AgNiPtO₄ in Imma | r2SCAN+U | electrons per atom (filled shells, O 2p) 4.9 | band centre from the Fermi level (filled shells, O 2p) -4.18 eV
C₃H₆CdO₆ in C2/c | r2SCAN+rVV10 | electrons per atom (filled shells, Cd 4d) 10 | band centre from the valence band top (filled shells, Cd 4d) -5.73 eV | electrons per atom (filled shells, H 1s) 0.4 | band centre from the valence band top (filled shells, H 1s) -5.86 eV | electrons per atom (filled shells, C 2p) 2.1 | band centre from the valence band top (filled shells, C 2p) -5.11 eV
Pb₂CoTeO₆ in R-3 | r2SCAN+U | electrons per atom (filled shells, Te 5s) 0.7 | band centre from the valence band top (filled shells, Te 5s) -9.91 eV | electrons per atom (filled shells, Te 5p) 1.2 | band centre from the valence band top (filled shells, Te 5p) -5.94 eV | electrons per atom (filled shells, O 2p) 5.0 | band centre from the valence band top (filled shells, O 2p) -2.74 eV
rock-salt CaSe in Fm-3m | r2SCAN+rVV10 | electrons per atom (filled shells, Se 4p) 5.4 | band centre from the valence band top (filled shells, Se 4p) -1.55 eV